The reaction Si-C + HF → Si-F + H-C of one molecule with one Si-C bond in hydrogenated a-SiCN containing 39 atom % H (Si36N22C28H54 supercell) (one scissile bond of 1.87 Å picked for a low-energy TS, attacked Si centre bearing 4 C, departing C bearing 1 H and 3 Si at 85°, 104° and 123° to the scissile bond) was studied in PBE0-D3(BJ) on r2SCAN+rVV10 geometries (remark: not checked against measurements; the glass is a bond-switching model), where its ΔE(free molecule + empty glass → pre-reaction complex) equals -0.51 eV.